Simulation summary

Sc₉Al₃O₂ (P-3m1, No. 164)
functional: HSE06
density of states within about 0.4 eV of the Fermi energy: 0.734 states/eV per atom

TaCoNiAl (F-43m, No. 216), Zr_Ta defect, site fraction 1/8
functional: rMS-RPBEl
density of states within about 0.4 eV of the Fermi energy: 0.625 states/eV per atom
spin polarisation of the electronic states near the Fermi level: -42.86 %
total spin magnetic moment of the cell: 11.72 Bohr magnetons
maximum spin magnetic moment on a single atom: 1.188 Bohr magnetons

Mg₃Y₃PtPd₂ (P31m, No. 157), Sn_Mg defect, site fraction 1/9
functional: PBEsol
density of states within about 0.4 eV of the Fermi energy: 0.683 states/eV per atom

Mg₃Y₂Au₂ (Cmmm, No. 65)
functional: rev-vdW-DF2
density of states within about 0.4 eV of the Fermi energy: 0.588 states/eV per atom

Ti₃V₂Mo (Cmmm, No. 65)
functional: LDA
remark: not the ground state; doubtful
density of states within about 0.4 eV of the Fermi energy: 1.556 states/eV per atom

Ti₄TaAl₅ (P2/m, No. 10), Ti_Al⁰ defect (site 1 of 3), supercell size: 30 atoms
functional: r²SCAN
density of states within about 0.4 eV of the Fermi energy: 0.776 states/eV per atom

ZrTiMoPd (F-43m, No. 216)
functional: HSE06
density of states within about 0.4 eV of the Fermi energy: 0.418 states/eV per atom

Sr2MgIr3Sb4 (C222), Fe substituting for Ir (4-fold site), 1 in 9
functional: PBEsol
density of states within about 0.4 eV of the Fermi energy: 0.529 states/eV per atom
spin polarisation of the electronic states near the Fermi level: -15.78 %
total spin magnetic moment of the cell: 2.992 Bohr magnetons
maximum spin magnetic moment on a single atom: 2.794 Bohr magnetons

VRh7 (Fm-3m), neutral V vacancy, 32-atom cell
functional: r²SCAN+SOC
density of states within about 0.4 eV of the Fermi energy: 1.036 states/eV per atom

La₂Pt₄AlGe₃ (P-4m2, No. 115), V_Pt⁰ defect (site 3 of 3), supercell size: 30 atoms
functional: optB86b-vdW
density of states within about 0.4 eV of the Fermi energy: 0.585 states/eV per atom

Ta2V3Co (R-3m), Nb substituting for V, 1 in 12
functional: rev-vdW-DF2
density of states within about 0.4 eV of the Fermi energy: 1.112 states/eV per atom

Pt₁₃Ag₃ (P-6m2, No. 187)
functional: r²SCAN
density of states within about 0.4 eV of the Fermi energy: 1.026 states/eV per atom